Simulation summary

## MgCd2Te3 (Cc)
r2SCAN+rVV10 and r2SCAN results
44 component of the elastic stiffness tensor in Voigt notation: 11.5 GPa
55 component of the elastic stiffness tensor in Voigt notation: 11.5 GPa
66 component of the elastic stiffness tensor in Voigt notation: 15.2 GPa
15 component of the elastic stiffness tensor in Voigt notation: 5.2 GPa
25 component of the elastic stiffness tensor in Voigt notation: -5.3 GPa
35 component of the elastic stiffness tensor in Voigt notation: -0.1 GPa